DFT results

compound, system, theory, remark, isotropic part of the sodium-23 hyperfine tensor [MHz], anisotropic HFCC b for Na-23 (A_parallel = a + 2b) [MHz]
2H-aluminum nitride, "substitutional sodium impurity at the aluminum site, charge -1, spin 1/2, about Cs symmetry, nucleus: Na with 4 N at 2.17 to 2.22 Å, part of the defect, 2.22 Å from the atom with the most spin", DD-PBE0 on HSE06 geometries, the isotropic part lacks core polarization, -8.99, 12.5
alpha-quartz silicon dioxide, "substitutional germanium impurity at the silicon site neighboring a sodium interstitial defect, charge 0, spin 1/2, about C1 symmetry, nucleus: Na with 6 O at 2.19 to 2.41 Å, part of the defect, 2.76 Å from the atom with the most spin", PBEsol on HSE06 geometries, this charge is never the stable one; the isotropic part lacks core polarization, 3.43, 0.42
wurtzite zinc(II) oxide, "substitutional sodium impurity at the zinc site neighboring a substitutional sodium impurity at the zinc site, charge -1, spin 1/2, about Cs symmetry, nucleus: Na with 4 O at 2.14 to 2.27 Å, part of the defect, 2.27 Å from the atom with the most spin", PBEsol on HSE06 geometries, another electronic state than HSE06's; the isotropic part lacks core polarization, -4.42, 0.78
diamond cubic silicon, "substitutional gold dopant neighboring a sodium interstitial defect, charge +1, spin 1/2, about Cs symmetry, nucleus: Na with 9 Si at 2.52 to 2.84 Å and 1 Au at 2.68 Å, part of the defect, 4.47 Å from the atom with the most spin", HSE06, the ground state is unsure; the isotropic part lacks core polarization, 1.49, 0.59